## In4PSb3 (Amm2)
r2SCAN results
computed VBM–CBM gap: 0.00 eV

## V3Cr2W7 (Immm)
SevenNet-0 (machine-learned potential) results
Hill-averaged shear modulus GH: 34.12 GPa
VRH Young's modulus: 98.20 GPa
ω_max(Γ) of the simulation cell: 220.8 cm-1
energy of mixing ΔE_mix (reference states: VW3 and VCr3, both in space group Fm-3m): -60.34 meV per atom
Hill-averaged Poisson ratio: 0.439
speed of sound (longitudinal, polycrystalline): 4.651 km s⁻¹

## ordered Zn0.5Cd0.5Ga2O4 (C2/m), +1.2% shear deformation between [001] and [010]
PBEsol results
lowest zone-center optical phonon frequency (negative if imaginary): 73.36 cm-1

## GaAl2P2Sb (I-4m2), -2.4% uniaxial deformation along [001]
vdW-DF-cx results
atomic volume: 23.5 Å3/atom

## C49 HfSi2 (Cmcm), +1% biaxial strain in the (010) plane
PBEsol results
computed VBM–CBM gap: 0.00 eV
expt.: unstrained HfSi2 (Cmcm): band gap = 0 eV (metallic, no gap)

## Sc2PbTiO6 (R3)
MACE-MPA-0 (machine-learned potential) results
remark: without LO-TO splitting
highest-frequency Γ mode without LO–TO splitting: 619 cm-1

## TiAg2In (F-43m)
SCAN results
atomic volume: 17.8 Å3/atom

## La2ZnNiO6 (R-3), in the La2ZnPtO6 lattice
HSE06 results
mean NN distance: 2.040 Å
mean distance between the nickel site and the 6 closest atoms: 1.910 Å

## SeTe2 (P1), (001) biaxial strain, ε = +1%
HSE06+D3 results
maximum distance from Se to its first-shell neighbors: 2.591 Å
strain perpendicular to the (001) plane: 0.171 %

## ordered Hf0.75Zr0.25Se2 (P2/m)
r2SCAN results
atomic volume: 25.3 Å3/atom

## beryllia (I4/m), (001) biaxial strain, ε = +3%
PBEsol results
lowest zone-center optical phonon frequency (negative if imaginary): 251.4 cm-1
directionally averaged lattice thermal conductivity κL at 300 K: 74.10 W/(m·K)
lattice thermal conductivity perpendicular to the c axis at 300 K: 60.67 W/(m·K)
c-axis κ_lat at 300 K: 101.0 W/(m·K)
mean κ_lat of the monoisotopic crystal at T = 300 K: 74.28 W/(m·K)
expt.: unstrained BeO (P63mc): thermal conductivity = 270 W/(m K) (ceramic, 323 K, 99.5% BeO), thermal conductivity = 210 W/(m K) (300 K); unstrained BeO (bromellite, P63mc): thermal conductivity = 370 W/(m K) (in the basal plane)

## CuNbGe (I4/mmm)
HSE06 results
computed VBM–CBM gap: 0.00 eV

## VW (Pm-3m)
SOGGA11 results
DOS within ~0.2 eV of EF: 0.899 states/eV per atom
average Fermi velocity: 5.346 10⁵ m/s
relative energy vs. the Cmmm polymorph: 24.02 meV per atom

## BaScAgS2Se (Cmcm)
PET-OMAD-S (machine-learned potential) results
atomic volume: 23.0 Å3/atom

## Sc2HfInC (P4/mmm), +1.5% uniaxial deformation along [110]
r²SCAN+rVV10 results
DOS within ~0.2 eV of EF: 0.395 states/eV per atom

## VTaNb (I4mm)
PET-OMat-S (machine-learned potential) results
stiffness matrix element C11: 223.1 GPa
stiffness matrix element C12: 147.8 GPa
stiffness matrix element C13: 149.5 GPa
stiffness matrix element C33: 223.7 GPa
stiffness matrix element C44: -2.02 GPa

## Cu2SnGeO6 (Pmm2)
MS0 results
remark: not the ground state
largest local spin magnetic moment μ_spin: 0.722 Bohr magnetons

## CaLaNi2Si4 (Amm2)
r2SCAN results
remark: without LO-TO splitting
highest-frequency Γ mode without LO–TO splitting: 389 cm-1

## L21 HfPd2Sn, (001) biaxial strain, ε∥ = +1.6%, ε⊥ = 0
HSE06 results
DOS within ~0.2 eV of EF: 0.307 states/eV per atom
average Fermi velocity: 6.288 10⁵ m/s
strain-induced change in total energy: 8.700 meV per atom
direction-averaged in-plane stress σip (positive for tension): 4.776 GPa

## Fe4Ag5 (I4/mmm)
PBEsol results
DOS within ~0.2 eV of EF: 0.562 states/eV per atom
near-EF spin polarization: -40.17 %
Hill-averaged shear modulus GH: 44.42 GPa
VRH Young's modulus: 119.8 GPa
stiffness matrix element C11: 197.3 GPa
stiffness matrix element C12: 73.48 GPa

## MoVSe4 (P-6m2)
SCAN results
remark: doubtful: it includes the strain energy of another functional's geometry
formation energy per atom: -0.75 eV per atom

## ordered ZnGa0.5Al0.5 (C2/m)
LDA results
atomic volume: 14.9 Å3/atom

## SrYIr4 (F-43m)
r2SCAN results
density ρ: 14.23 g/cm3
mean NN distance: 2.845 Å
lattice parameter a: 7.613 Å
mean distance between the strontium site and the 16 closest atoms: 3.192 Å

## Sc2CAs (P6_3/mmc)
rev-vdW-DF2 results
atomic volume: 16.2 Å3/atom

## SiZrCN (R3m)
r²SCAN+rVV10 results
DOS within ~0.2 eV of EF: 0.274 states/eV per atom
average Fermi velocity: 6.177 10⁵ m/s

## platinum digermanide (Pnnm)
LDA results
DOS within ~0.2 eV of EF: 0.356 states/eV per atom

## Li2Cu (P4/mmm), in the Ag2Cu lattice
r2SCAN results
mean NN distance: 2.631 Å
mean distance between the lithium site and the 12 closest atoms: 2.863 Å

## ordered Zn0.5Mg0.5S (P4/mmm)
HSE06 results
density ρ: 3.767 g/cm3
mean NN distance: 2.568 Å
lattice parameter a: 3.632 Å
unit-cell parameter c: 5.139 Å
mean distance between the zinc site and the 6 closest atoms: 2.569 Å

## CsSnTlCl6 (P312)
PBEsol results
stiffness matrix element C33: 10.86 GPa
stiffness matrix element C44: 5.22 GPa
Hill-averaged Poisson ratio: 0.404
speed of sound (longitudinal, polycrystalline): 2.129 km s⁻¹
aggregate shear-wave velocity VS: 0.853 km s⁻¹
ΘD (elastic): 86.76 K

## ordered In0.8Ga0.2P0.8Sb0.2 (Imm2), external pressure of 1.5 GPa
PBEsol results
remark: without LO-TO splitting
highest-frequency Γ mode without LO–TO splitting: 334 cm-1

## ordered Cd0.875Hg0.125Se (P3m1)
PBEsol results
atomic volume: 28.2 Å3/atom

## Ba2SH2 (P-3m1)
HSE06 results
atomic volume: 25.7 Å3/atom